Calculated properties

Task: estimate the rev-vdW-DF2 result for CCHCCCH(C)O adsorbed on Ru(10-15).
Answer: net QTAIM charge on the adsorbate -2.05 e, adsorbate-induced work function change, one adsorbate per 1.35 nm² -0.03 eV and maximum harmonic vibrational wavenumber of the adsorbate 2921 cm^-1